Calculated properties

Within r²SCAN+rVV10, one cesium atom on free-standing monolayer 1H-MoTe₂ with oxygen in place of one tellurium of the upper face (where it lands from above, in a periodic sheet of 63 atoms) is found to have a HOMO level, with the atom-side vacuum level as zero of -3.69 eV and an energy of the lowest unoccupied state referenced to the atom-side vacuum level of -3.33 eV.
Within HSE06+rVV10 on r²SCAN+rVV10 geometries, single Ta atom on free-standing ML 1H-MoSe₂ with a pair of nearest-neighbour vacant Se columns (where it lands, in a periodic sheet of 77 atoms) is found to have a HOMO level, with the atom-side vacuum level as zero of -5.46 eV and an energy of the lowest unoccupied state referenced to the atom-side vacuum level of -4.56 eV.
Within r²SCAN+rVV10, single Cd atom on freestanding 1H-MoSe₂ monolayer with one Se vacancy in the top Se layer (where it lands from above, in a periodic sheet of 80 atoms) is found to have a HOMO level, with the atom-side vacuum level as zero of -4.99 eV and an energy of the lowest unoccupied state referenced to the atom-side vacuum level of -4.17 eV.
lone strontium atom on a free-standing one-layer 1T-PtS₂ membrane with one missing S atom in the top face (where it lands from above, in a periodic sheet of 47 atoms) was studied in r²SCAN+rVV10, where its HOMO level, with the atom-side vacuum level as zero equals -4.83 eV and its energy of the lowest unoccupied state referenced to the atom-side vacuum level equals -4.16 eV.
single Li atom on suspended 1H-MoS₂ monolayer with a nearest opposite-face pair of S vacancies at 6% biaxial tension (where it lands, in a periodic sheet of 79 atoms) was studied in HSE06+rVV10 on r²SCAN+rVV10 geometries, where its HOMO level, with the atom-side vacuum level as zero equals -5.81 eV and its energy of the lowest unoccupied state referenced to the atom-side vacuum level equals -4.96 eV.
one Mg atom on free-standing monolayer 1T-HfSe2 with two Se vacancies, one in each face and as close as they can be (where it lands, in a periodic sheet of 46 atoms) was studied in HSE06+rVV10 on r²SCAN+rVV10 geometries (remark: the spin state depends on the k-mesh), where its HOMO level, with the atom-side vacuum level as zero equals -4.67 eV and its energy of the lowest unoccupied state referenced to the atom-side vacuum level equals -4.35 eV.
Within r²SCAN+rVV10, one Nb atom on free-standing monolayer InSe with one Se vacancy in the upper face (where it lands from above, in a periodic sheet of 63 atoms) is found to have a HOMO level, with the atom-side vacuum level as zero of -5.30 eV and an energy of the lowest unoccupied state referenced to the atom-side vacuum level of -4.31 eV.
Within HSE06+rVV10 on r²SCAN+rVV10 geometries, one Sr atom on free-standing monolayer h-BN with a four-atom hole (one N and its three neighbours) whose 6 rim atoms each carry one H (where it lands, in a periodic sheet of 74 atoms) is found to have a HOMO level, with the atom-side vacuum level as zero of -3.52 eV and an energy of the lowest unoccupied state referenced to the atom-side vacuum level of -1.67 eV.
one lead atom on free-standing monolayer 1H-MoS₂ with oxygen in place of one sulfur of the upper face (where it lands from above, in a periodic sheet of 81 atoms) was studied in r²SCAN+rVV10, where its HOMO level, with the atom-side vacuum level as zero equals -4.36 eV and its energy of the lowest unoccupied state referenced to the atom-side vacuum level equals -4.22 eV.
Within HSE06+rVV10 on r²SCAN+rVV10 geometries, one Sr atom on free-standing monolayer 1H-WS2 with two neighbouring S vacancies in the upper face (where it lands from above, in a periodic sheet of 79 atoms) is found to have a HOMO level, with the atom-side vacuum level as zero of -4.59 eV and an energy of the lowest unoccupied state referenced to the atom-side vacuum level of -3.60 eV.
one Cd atom on a free-standing trigonal-prismatic (1H) WSe₂ monolayer missing two adjacent Se atoms from its upper face (where it lands from above, in a periodic sheet of 79 atoms) was studied in r²SCAN+rVV10, where its HOMO level, with the atom-side vacuum level as zero equals -4.69 eV and its energy of the lowest unoccupied state referenced to the atom-side vacuum level equals -4.14 eV.
Within r²SCAN+rVV10, lone niobium atom on a free-standing one-layer 1T-HfS₂ membrane with one missing S atom in the top face (where it lands from above, in a periodic sheet of 47 atoms) is found to have a HOMO level, with the atom-side vacuum level as zero of -5.26 eV and an energy of the lowest unoccupied state referenced to the atom-side vacuum level of -4.68 eV.
Within r²SCAN+rVV10, free-standing monolayer 1H-MoS₂ with three empty S columns encircling one ring and one adsorbed Ga atom (where it lands, in a periodic sheet of 75 atoms) is found to have a HOMO level, with the atom-side vacuum level as zero of -5.67 eV and an energy of the lowest unoccupied state referenced to the atom-side vacuum level of -5.06 eV.
one Ti atom on free-standing pristine monolayer 1H-WSe₂, at 4% biaxial tension (where it lands, in a periodic sheet of 81 atoms) was studied in r²SCAN+rVV10 (remark: the spin state depends on the k-mesh), where its HOMO level, with the atom-side vacuum level as zero equals -3.86 eV and its energy of the lowest unoccupied state referenced to the atom-side vacuum level equals -3.75 eV.
one niobium atom on free-standing monolayer 1H-WSe₂ with oxygen in place of one selenium of the upper face (where it lands from above, in a periodic sheet of 81 atoms) was studied in HSE06+rVV10 on r²SCAN+rVV10 geometries, where its HOMO level, with the atom-side vacuum level as zero equals -4.13 eV and its energy of the lowest unoccupied state referenced to the atom-side vacuum level equals -3.44 eV.
Within r²SCAN+rVV10, one Sn atom on free-standing monolayer 1H-MoS2 with Re in place of one Mo (where it lands, in a periodic sheet of 81 atoms) is found to have a HOMO level, with the atom-side vacuum level as zero of -4.44 eV and an energy of the lowest unoccupied state referenced to the atom-side vacuum level of -4.23 eV.
single Zr atom on free-standing ML 1H-WS₂ with a pair of nearest-neighbour vacant S columns (where it lands, in a periodic sheet of 77 atoms) was studied in HSE06+rVV10 on r²SCAN+rVV10 geometries, where its HOMO level, with the atom-side vacuum level as zero equals -5.53 eV and its energy of the lowest unoccupied state referenced to the atom-side vacuum level equals -4.15 eV.